homogeneous gas-phase protolytic reaction between RuO(NH2)2F2 and NH3 producing RuO(NH2)3F and HF | ωB97X-D3(BJ) | Ru-F distance (reacting bond in the first reactant): 1.89 Å | Ru-F Mayer bond order (reacting bond in the first reactant): 0.78 | Hirshfeld charge on the Ru in the first reactant: 0.87 e | H-N distance (reacting bond in the second reactant): 1.01 Å | H-N Mayer bond order (reacting bond in the second reactant): 1.00